First-principles data

amorphous SiO2 with 4.1×10¹⁴ OH/cm², trimethylaluminium adsorbed on a full inhibitor layer of acetic acid (bound by AcOH + OH* → C2H3O2* + H2O; 3.4 per nm²), 1.45 nm² cell by rev-vdW-DF2//r2SCAN+rVV10 (remark: not checked against measurements; one patch of a glass that a learned potential made; the slab has a lower form) -> adsorption energy for molecular (undissociated) adsorption, negative if favourable -1.06 eV